Simulation summary

Al2In2AsSb3 in C2 by r²SCAN+D3(BJ) (remark: doubtful: it includes the strain energy of another functional's geometry) → energy of mixing from In4AsSb3 and Al4AsSb3 in the I-42m structure -0.406 meV/atom